We ran DFT (r2SCAN) on cubic Hg2Rb [Fd-3m] and found that its magnetic moment is 0.0 Bohr magnetons per atom. We ran r²SCAN+U on monoclinic CoO7S2 [C2] and found that its magnetic moment is 0.0 Bohr magnetons per atom.